DFT results

ThCr2Si2 in I4/mmm was studied in PET-OMat-S (machine-learned potential) (remark: without LO-TO splitting), where its highest phonon wavenumber at q = 0 (without LO–TO splitting) equals 373 cm⁻¹.
trigonal AuBSe2 in P3m1, #156 (-3% equibiaxial strain in (0001)) was studied in WC, where its near-Fermi-level density of states (DOS, window half-width ≈ 0.2 eV) equals 0.218 states/eV per atom.
Within TPSS, Hg2AsF in P3m1 is found to have a calculated band gap E_g of 0.0 eV.
Within r2SCAN, rhombohedral ordered Sc0.5Al0.5N in R-3m, #166 is found to have an atomic volume of 10 Å³ per atom.